Calculated properties

Ba2FePtO6 (R-3m) by r2SCAN+U → per-atom electron population of the occupied Ba(5p) states 5.9, mean energy of the filled barium 5p states measured from the Fermi level -11.12 eV, per-atom electron population of the occupied Fe(3d) states 5.7, mean energy of the filled iron 3d states measured from the Fermi level -5.74 eV, per-atom electron population of the occupied Pt(5d) states 7.4, mean energy of the filled platinum 5d states measured from the Fermi level -4.48 eV